First-principles data

compound, space group, case, theory, volume [Å³ per atom]
Ta4Nb4MnFe, Cmmm, +1.6% uniaxial strain along [010], r²SCAN+SOC, 16.5